Formula  System  Theory  Remark  Result
Bi segregated to the coincidence interface between Mo(110) and body-centered cubic Ta(110)  one solute atom per 0.63 nm², matched at 9:8 surface cells, rotated by 19.5°, Ta strained by 1.1% and 1.1%  r²SCAN  not checked against measurements; an idealized interface, with no sites tried inside the Ta; an atom of the conductor has entered the other material  lowest segregation energy, referenced to a substitutional site in bulk Mo (negative values favour segregation) -0.30 eV
Mg at the Mo(001)/TiN(001) coincidence interface  substituting for Mo 3.0 Å from the interface plane, one solute atom per 0.79 nm², matched at 8:9 surface cells, rotated by 45°, TiN strained by -0.7% and -0.7%  r²SCAN  not checked against measurements; an idealized interface, with no sites tried inside the TiN  E$_{seg}$ relative to a substitutional site in bulk Mo (negative if bound) -0.14 eV
Sb impurity in the bcc-Mo Σ3(110) twist GB  one solute atom per 0.84 nm²  RPBE  the same calculation in r2SCAN missed its lab check  lowest segregation energy, referenced to a substitutional site in bulk Mo (negative values favour segregation) -0.20 eV